V11W2 in R-3m, neutral v(W) center, W-rich limit, 52-atom supercell by DFT-r2SCAN → ΔE_f 6.00 eV
MgZn3SeTe3 in Cm, neutral Se(Te) center (next to 2 Mg and 2 Zn), pure-element reservoirs, 32-atom supercell by DFT-r2SCAN (remark: doubtful: it includes the strain energy of another functional's geometry) → ΔE_f -0.79 eV
Mg3RuZn8 in P3m1, neutral V(Zn) center (site 1 of 4), pure-element reservoirs, 36-atom supercell by DFT-HSE06 (remark: doubtful: it includes the strain energy of another functional's geometry) → ΔE_f 0.74 eV
ordered Ge2.5Si4.5C in Pm, neutral V(C) center (next to 4 Si), pure-element reservoirs, 32-atom supercell by DFT-PBEsol (remark: doubtful) → ΔE_f 0.64 eV
Cd3Zn2S2Te3 in Cm, neutral H interstitial, 30-atom cell, from the pure elements by DFT-PBEsol → ΔE_f 1.11 eV
Au5SiSb in P4/mmm, neutral V(Sb) center, pure-element reservoirs, 28-atom supercell by DFT-PBEsol (remark: doubtful) → ΔE_f 0.66 eV
TaMnRuGa in F-43m, neutral V(Ta) center, pure-element reservoirs, 32-atom supercell by DFT-PBEsol → ΔE_f 2.70 eV
Sc3Co2Zn3 in P-62m, neutral Zn vacancy, 24-atom cell, from the pure elements by PET-OMat-S (machine-learned potential) → ΔE_f 1.30 eV
CsTiO6I in P312, neutral Ar(i) center, pure-element reservoirs, 27-atom supercell by DFT (LDA) (remark: doubtful: it includes the strain energy of another functional's geometry) → ΔE_f 0.39 eV
SrMgPt2Si2 in P-3m1, neutral Mg(i) center, pure-element reservoirs, 54-atom supercell by r²SCAN+SOC (remark: doubtful: it includes the strain energy of another functional's geometry) → ΔE_f 2.14 eV
WMoSe2Te2 in Pmm2, neutral Se(Te) center (next to 3 W), pure-element reservoirs, 24-atom supercell by SOGGA (remark: doubtful: it includes the strain energy of another functional's geometry) → ΔE_f -0.61 eV
Mg3ScPt12 in P4/mmm, neutral V(Pt) center (site 2 of 5), pure-element reservoirs, 32-atom supercell by DFT-r2SCAN → ΔE_f 1.86 eV
V5O12 in P1, neutral v(V) center (site 4 of 5), O-rich limit, 34-atom supercell by DFT-HSE06 (remark: doubtful: the cell, or its vacuum, may be too small for this result) → ΔE_f 4.39 eV
Sr6Mg2N in Fm-3m, neutral V(Sr) center, pure-element reservoirs, 36-atom supercell by PET-OMat-S (machine-learned potential) → ΔE_f 0.82 eV
MnFe5CoNi in Immm, neutral Ni(Co) center, pure-element reservoirs, 32-atom supercell by r²SCAN+rVV10 (remark: doubtful: it includes the strain energy of another functional's geometry) → ΔE_f 0.37 eV
Co2PtNi2Al5 in P4mm, neutral V(Al) center (next to 4 Co and 4 Ni), pure-element reservoirs, 40-atom supercell by DFT-PBEsol (remark: doubtful) → ΔE_f 3.02 eV
Ta4Nb2C3 in P31m, neutral V(Ta) center (site 1 of 2), pure-element reservoirs, 27-atom supercell by PET-OMat-S (machine-learned potential) → ΔE_f 4.41 eV
BaCaSbBr in R-3m, neutral Ca vacancy, 32-atom cell, from the pure elements by DFT-HSE06 (remark: doubtful: it includes the strain energy of another functional's geometry) → ΔE_f 4.28 eV
LaHfRh2 in P4/mmm, neutral La(Hf) center, pure-element reservoirs, 32-atom supercell by DFT-PBEsol → ΔE_f 1.23 eV
TiTa3Nb2C3 in P3m1, neutral V(Ti) center, pure-element reservoirs, 36-atom supercell by r²SCAN+D3(BJ)-ATM → ΔE_f 5.47 eV
PtSeTe in P3m1, neutral V(Te) center (site 1 of 5), pure-element reservoirs, 45-atom supercell by HSE06+D3(BJ) (remark: doubtful: it includes the strain energy of another functional's geometry) → ΔE_f 2.46 eV
PtPd2In in P4/mmm, neutral In(Pt) center, pure-element reservoirs, 32-atom supercell by DFT-PBEsol → ΔE_f -0.79 eV
LaZnGa3 in I4mm, neutral Zn(i) center, pure-element reservoirs, 25-atom supercell by PET-MAD-S 1.6 (machine-learned potential) → ΔE_f 2.48 eV
Ga7P3As3Sb in Cm, neutral P(As) center (site 2 of 3), pure-element reservoirs, 42-atom supercell by DFT-r2SCAN → ΔE_f -0.09 eV
Ga7P2As5 in I-4m2, neutral V(As) center (site 2 of 3), pure-element reservoirs, 28-atom supercell by r²SCAN+D3(BJ)-ATM (remark: doubtful: it includes the strain energy of another functional's geometry) → ΔE_f 3.42 eV
Ga3P2As in Cc, neutral As-on-P antisite (site 1 of 2), 36-atom cell, from the pure elements by MACE-MPA-0 (machine-learned potential) → ΔE_f 0.20 eV
Cd3Zn2Se4Te in Cm, neutral Cd vacancy (site 3 of 3), 30-atom cell, from the pure elements by optB88-vdW (remark: doubtful: it includes the strain energy of another functional's geometry) → ΔE_f 1.26 eV
Sr2Pt3AgSn4 in P-4m2, neutral V(Sr) center, pure-element reservoirs, 30-atom supercell by PET-OMAD-S (machine-learned potential) → ΔE_f 3.39 eV
SiS, neutral Si vacancy in a sheet, 48-atom cell, Si-rich by DFT-PBEsol → ΔE_f 1.33 eV
W2MoGe3Si3 in Cm, neutral Si vacancy (next to 3 Ge, 2 Mo, 2 Si and 3 W), 27-atom cell, from the pure elements by r²SCAN+rVV10 (remark: doubtful: it includes the strain energy of another functional's geometry) → ΔE_f 2.45 eV
YZrZn4 in F-43m, neutral V(Zn) center, pure-element reservoirs, 24-atom supercell by DFT-PBEsol → ΔE_f 1.73 eV
V3InC2 in P63/mmc, neutral In-on-V antisite (3-fold site), 48-atom cell, from the pure elements by PET-OMAD-S (machine-learned potential) → ΔE_f 3.55 eV